Simulation summary

HSE06 on r2SCAN+rVV10 geometries predicts that polar orthorhombic ZrO2 (Pca2₁) with N on 3.12% of anion sites, charge-compensated by vacancies on 1.56% of O sites ((111) film at 0% biaxial strain, Zr32O61N2 cell, lowest unconstrained path found for polarization reversal in 32 formula units) (remark: not checked against measurements; its saddle is one of uniform reversal) has a transition-state energy for polarization switching, relative to the initial polar state of 31.7 meV per formula unit. transition-state theory on ωB97M-V//r2SCAN+rVV10 predicts that the reaction O-Fe(C5H5)* + NH3 → O-Fe(NH2)* + CpH (co-reactant's ligand exchange; following O-H* + FeCp2 → O-Fe(C5H5)* + CpH; the grafted Fe is bonded to one O and one OH of the surface) on alpha-cristobalite SiO2 (101) surface, single silanol coverage 4.9 /nm² (surface supercell of 1.63 nm²) (remark: r2SCAN+rVV10 missed its lab check on barriers; a lower path may exist) has a log₁₀ of the first-order rate constant for reaction from the adsorbed state, in s⁻¹, at 400 °C of 0.4. DFT (r2SCAN) predicts that a vacancy of Mo next to interstitial H in 2H-MoS2 [P63/mmc] (2H polytype, at the measured lattice, charge -3, Cs symmetry, local vibrational mode: the 3rd highest of 3, a bend or wag of H across its bond to S) (remark: the structure may be metastable in r2SCAN) has a change in harmonic wavenumber upon deuteration at the defect's H site of -178.5 cm-1, a harmonic H/D frequency ratio with the defect's H replaced by D of 1.365 and an isotopic shift of the harmonic frequency on replacing ³²S with ³⁴S at one site 1.35 Å from the H atom of the defect of -0.8 cm-1. r2SCAN on HSE06 geometries predicts that Y on Ti's site in rutile TiO2 [P42/mnm] (charge 0, spin 1/2, about C1 symmetry, nucleus: O with 3 Ti at 1.95 to 1.99 Å, 2.73 Å from the atom with the most spin) (remark: the sign means little, as η is near 1) has a ¹⁷O C_Q of 1.41 MHz. B3LYP-D4/C-PCM predicts that transition state 2 for aqueous-phase rupture of the Al–N bond by HF plus H3O⁺ in an AlF2(H2O)-NHAl(OH)2(H2O) cluster representing AlN (3 further explicit waters, etchant at 1 mol/L, its parts already together, a path on which the metal first binds the new group; at this point: Al-N breaks) has a length of the Al–N bond to the leaving group of 3.315 Å and an unsigned wavenumber of the imaginary mode of 60 cm-1. RPBE//rev-vdW-DF2 gives atomic I adsorbed on Si-terminated CoSi2(111) precovered with 1.3 iPr-amd per nm² (1.49 nm² cell, iPr-amd: N,N'-diisopropylacetamidinate) (remark: the same calculation in rev-vdW-DF2 missed its lab check on clean surfaces; the clean surface's cell may differ in width) a ΔΔE_ads vs. clean surface (positive = weaker binding) of 0.19 eV. hybrid DFT (HSE06) predicts that Ti on Hf's site next to interstitial N in monoclinic HfO2 [P21/c] (net spin 0 μB at charge +3 and 1 μB at charge +2, in a metastable form at charge +3) (remark: such values missed their lab check) has an emission linewidth at 0 K for electron capture by the +3 charge state of 0.61 eV. r2SCAN+rVV10//rev-vdW-DF2 predicts that N2O adsorbed on Rh(111) precovered with 1.3 hfac per nm² (1.57 nm² cell, hfac: hexafluoroacetylacetonate) (remark: the same calculation in rev-vdW-DF2 missed its lab check on clean surfaces; the slab's lower magnetic state isn't used; the clean surface's cell may differ in width) has a ΔΔE_ads vs. clean surface (positive = weaker binding) of 0.12 eV. RPBE//r2SCAN+rVV10 gives the reaction As (adatom) + P (top layer) → As (top layer) + P (adatom) (incorporation of an adatom) on bare (110) face of GaP (simulation cell of area 1.25 nm²) (remark: not checked against measurements) an incorporation energy (negative = favorable) of 0.19 eV. HISS gives the complex formed by a substitutional boron impurity and a substitutional platinum impurity in diamond cubic silicon [Fd-3m] (M_tot = 1 μ_B at q = 0, M_tot = 0 μ_B at q = -1) (remark: such values missed their lab check) a vertical transition energy for radiative electron capture, initial charge state 0 of 0.41 eV, an optical ionization energy (vertical) for electron detrapping from charge -1 of 0.63 eV, a vertical transition energy for radiative hole capture, initial charge state -1 of 0.79 eV and a vertical hole photoionization energy of the defect in charge state 0 of 1.01 eV. transition-state theory with Eckart tunneling on ωB97M-V//ωB97X-D3(BJ) gives the gas-phase conversion of NbCl5 to Nb(SiCl3)Cl4 via silylation by Si2Cl6 with release of SiCl4 (remark: not checked against measurements) a log10 k at 100 °C (high-pressure limit, k in cm³ molecule⁻¹ s⁻¹) of -39.7, a log10 k at 200 °C (high-pressure limit, k in cm³ molecule⁻¹ s⁻¹) of -34.6, a log10 k at 300 °C (high-pressure limit, k in cm³ molecule⁻¹ s⁻¹) of -31.3 and a log10 k at 400 °C (high-pressure limit, k in cm³ molecule⁻¹ s⁻¹) of -28.9. rev-vdW-DF2//r2SCAN+rVV10 gives the reaction Zr* + 4 F* + 3 HI(g) → Zr vacancy + ZrFI3(g) + 3 HF(g) at a top Zr atom (originally bonded to 6 F; already out on the surface, 6.4 Å from its lattice site) on fluorinated m-ZrO2(-111) with 18.0 F/nm² (reconstructed surface, 1.33 nm² cell) (remark: r2SCAN+rVV10 missed its lab check on which materials etch; the surface has many rebuilt forms, and lower ones may exist; the surface is metastable, as it has a lower form) an energy change of the overall reaction per etched atom of 3.05 eV. transition-state theory on r2SCAN+rVV10 predicts that the etch step *RuO2 + *Cl → RuO2Cl(g) (the Ru is an adatom, and takes Cl from the terrace) on Ru(10-10) at a terrace loading of 1.1 Cl/nm² (cell area 0.92 nm²) (remark: not checked against measurements; its electronic state is in doubt; r2SCAN+rVV10's magnetism here may be an artefact; the products lie above the transition state) has a log10 of the rate constant of the barrier-crossing step at 25 °C, with k in s⁻¹ of 3.7, a log10 of the rate constant of the barrier-crossing step at 250 °C, with k in s⁻¹ of 7.6 and a log10 of the rate constant of the barrier-crossing step at 600 °C, with k in s⁻¹ of 9.6. LAK on r2SCAN geometries predicts that a Zn atom (bonded to 6 O; 3.53 Å from the defect) at interstitial H (charge -1; as a hydroxyl; nearest metals Ga at 2.2 Å, Zn at 2.3 Å, In at 2.4 Å, In at 3.0 Å and In at 3.0 Å) in non-crystalline In–Ga–Zn oxide with [In]:[Ga]:[Zn] = 2:1:1 (remark: such values missed their lab check; a learned potential made the glass; it may ionize in a larger cell; metals trap two of the electrons, and in HSE06 such forms are almost never as stable as charge +1) has a QCC C_Q for Zn-67 of 10.5 MHz. B2GP-PLYP-D3(BJ)//ωB97X-D3(BJ) gives the gas-phase dissociation MnCp(CO)2(OH2) → Mn(CO)2(OH2) + Cp (remark: not checked against measurements; the double hybrid and the other functionals disagree) a BDE(0 K) of 5.26 eV. r2SCAN on HSE06 geometries predicts that the complex formed by aluminum-site germanium and aluminum-site zirconium in w-aluminum nitride (charge +1, spin 1/2, about Cs symmetry, nucleus: Al with 4 N at 1.85 to 1.90 Å, 3.2 Å from the atom with the most spin, mean of 2 alike) (remark: this charge is never the stable one) has a spin density integrated over the atom's Voronoi cell of 0.005 electrons. r2SCAN with half a core hole gives a hydroxyl's O at interstitial H (charge +1) in non-crystalline In–Ga–Zn oxide with [In]:[Ga]:[Zn] = 1:3:6 (remark: such values missed their lab check; a learned potential made the glass; some sites aren't minima in HSE06; some sites include a lasting rearrangement of the glass) a spread (1 s.d.) of the shift in the centre of gravity of the O K-edge absorption among 31 sites of 0.22 eV, a mean O K-edge XAS centroid shift for the 7 sites bonded to 1 Ga and 1 Zn, relative to the same atom in the defect-free structure of 1.38 eV, a mean O K-edge XAS centroid shift for the 3 sites bonded to 1 Ga and 2 Zn, relative to the same atom in the defect-free structure of 1.19 eV, a mean O K-edge XAS centroid shift for the 3 sites bonded to 1 In and 1 Zn, relative to the same atom in the defect-free structure of 1.48 eV, a mean O K-edge XAS centroid shift for the 6 sites bonded to 1 In and 2 Zn, relative to the same atom in the defect-free structure of 1.44 eV and an O K-edge XAS centroid shift versus the same atom in the defect-free cell, averaged over 8 sites with 3 Zn neighbours of 1.37 eV. rev-vdW-DF2 predicts that outward transport of nitrogen atoms at the TaSi2 (10-12) facet terminated by silicon (N_sub → N_ads between lowest-energy sites, starting depth ≤ 2.15 Å, weakest-bound of 10 adatoms per cell (9.8 nm⁻²), the rest coadsorbed) (remark: not checked against measurements; the layer reconstructs the surface, and other reconstructions may be lower; metastable, as a structure with a displaced host atom lies lower; a lower minimum on the inner side makes the barrier from there higher; the saddle leads to a state with a displaced host atom) has an attempt frequency at 300 °C of 9.8e+12 s⁻¹. r2SCAN+rVV10 predicts that a single Zn adatom on the Ir(100) surface (remark: this method missed its lab check on barriers) has a hopping barrier along the easiest diffusion direction of 0.761 eV. BEEF-vdW on rescaled rev-vdW-DF2 geometries predicts that substitutional Sc on one Si site 4.4 Å below the Si-terminated (112) surface of tetragonal WSi2 (remark: the same calculation in rev-vdW-DF2 missed its lab check on pure metals) has a substitution energy E_sub (Sc on the Si site, elemental solid reference states) of 1.07 eV. ωB97M-V/SMD//B3LYP-D4 predicts that the first saddle point on the reaction path for Al–N bond rupture by HCl in water-solvated AlCl2(H2O)-NH2 (cluster model for AlN) (3 further explicit waters, etchant at 1 mol/L, its parts already together, a path on which the metal first binds the new group; at this point: Al-Cl forms) has a WBI(Al–N_leaving) of 0.39, an intrinsic atomic orbital (IAO) charge on the Al center of 1.16 e, a leaving N atom charge (IAO) of -0.81 e and an Al-Cl Wiberg bond order (forming bond) of 0.22. DFT (r2SCAN) gives a Zn atom (bonded to 4 O; 3.52 Å from the defect) at an O vacancy with one H 2.1 Å away (charge -1; as H on metal; the missing O was bonded to 3 Ga; the metals nearest to the vacant site are Ga at 1.5 Å, Ga at 1.7 Å, Ga at 2.5 Å, Ga at 3.5 Å and Zn at 3.5 Å) in amorphous Ga-Zn-O with Ga:Zn = 5:1 (remark: not checked against measurements; a learned potential made the glass; metals trap two of the electrons; without the cell's charged background, about 0.2 eV higher per unit of positive charge; with the core hole its sign may differ) an initial-state contribution to the Zn 1s binding energy shift from the average over Zn atoms in the defect-free film of 0.03 eV and an initial-state ΔBE(Zn 1s) vs. the same atom without the defect of -0.24 eV. DFT (r2SCAN) gives C-substituted O site in an a-ZrO2 stack with TiN(001) electrodes on both sides and 5.2 more O per square nanometre (1.0 angstrom from the electrode's outer atomic plane at interface no. 1, bonding partners 1 Ti and 2 Zr, 8.6×10¹³ per square centimetre) (remark: one site in one model; the defect moves or rebonds away from this site; includes another atom's leaving its site; includes a wider rearrangement of the stack; not checked against measurements) a formation energy at the electrode Fermi level, referenced to graphite and molecular O2 of 6.31 eV. rev-vdW-DF2 gives the reaction SiCl2F2* → SiCl2F* + F* on Si-terminated ZrSi2(021) (axes c < a < b) (remark: not checked against measurements) an energy change of the surface reaction, each species adsorbed on its own of -0.95 eV. DFT (r2SCAN) predicts that Ag solute at the Σ5 (210)[001] STGB in bcc W (segregant areal density 1.11 nm^-2) (remark: this method missed its lab check) has an E_seg at the most stable site (reference: most stable site in bulk W, negative = bound) of -1.49 eV. DFT (r2SCAN) predicts that fluorine interstitial defect in amorphous In-Ga-Zn oxide of metal composition In:Ga:Zn = 1:1:2 (site-averaged) (remark: a learned potential made the glass; not checked against measurements; a lower hop is often missed; one hop doesn't show how mobile it is) has a lowest energy barrier for one F jump between sites at charge state -1 of 1.09 eV. LAK on r2SCAN geometries predicts that a Ga atom (neighbours O at 1.83, 1.84 and 1.85 Å; H at 1.68 Å; nearest metal In at 2.89 Å; 1.68 Å from the defect) at an O vacancy holding two H (charge +2; as one H on metal and a hydroxyl; the missing O was bonded to 2 In and 1 Ga; nearest metals Ga at 1.8 Å, In at 2.0 Å, In at 2.3 Å, In at 3.2 Å and In at 3.5 Å) in non-crystalline In–Ga–Zn oxide with [In]:[Ga]:[Zn] = 10:1:1 (remark: such values missed their lab check; a learned potential made the glass) has a C_Q(⁷¹Ga) of 19.6 MHz and a quadrupole asymmetry parameter η of 0.85. r2SCAN on HSE06 geometries predicts that the complex formed by zirconium-site titanium and the oxygen vacancy in m-zirconium dioxide (charge -1, spin 1/2, on the O site with 3 Zr at a mean 2.09 Å, about C1 symmetry, nucleus: Zr with 6 O at 2.04 to 2.29 Å, 3.36 Å from the atom with the most spin) has a spin density integrated over the atom's Voronoi cell of -0.060 electrons. DD-PBE0 on HSE06 geometries gives the complex formed by aluminum-site gallium and the oxygen vacancy in alpha-aluminum oxide [R-3c] (charge +1, spin 1/2, about C1 symmetry, nucleus: O with 3 Al at 1.85 to 1.98 Å and 1 Ga at 2.03 Å, 2.03 Å from the atom with the most spin) (remark: this charge is never the stable one) a ¹⁷O Fermi contact term of -24.0 MHz, an anisotropic ¹⁷O hyperfine coupling constant b (A∥ = a + 2b) of -7.48 MHz, a ¹⁷O C_Q of 1.99 MHz and a spin density integrated over the atom's Voronoi cell of 0.048 electrons. DFT (r2SCAN) predicts that a Zn atom (bonded to 4 O; 3.72 Å from the defect) at interstitial H (charge -1; as H on metal; nearest metals In at 1.9 Å, In at 1.9 Å, In at 3.2 Å, In at 3.2 Å and In at 3.5 Å) in amorphous In-Zn-O with In:Zn = 5:1 (remark: such values missed their lab check; a learned potential made the glass; usually not the lowest form at this charge; includes a lasting rearrangement of the glass; the sign means little, as η is near 1) has a QCC C_Q for Zn-67 of 21.3 MHz and a quadrupole asymmetry parameter η of 1. r2SCAN on r2SCAN+rVV10 geometries gives a surface Cu atom (bonded to 9 Cu, and to In of the adsorbate; level with the adsorbate-free surface's top heavy atom; one of 3 alike) beside intact adsorbed InCp on clean Cu(111) (1.14 nm⁻² coverage) a ground-state partial charge on Cu from Bader analysis of -0.07 e and a QTAIM charge of Cu in the presence of the core hole, including the hole's charge of 0.42 e. harmonic transition-state theory on rev-vdW-DF2 gives TaI2* → TaI* + I* on Al-terminated Al3Ta(110) with 17.2 Al/nm² preadsorbed (A = 1.4 nm²) (remark: this method missed its lab check on clean surfaces' barriers; the surface itself rearranges; an adsorbed state may be short-lived) a log10(k_f/s⁻¹) at 200 °C of 9.3, a log10(k_f/s⁻¹) at 300 °C of 10.0 and a log10(k_f/s⁻¹) at 400 °C of 10.4.